Calculated properties

Ti2N2O (space group Cmc21)
functional: r²SCAN
calculated E$_g$: 2.43 eV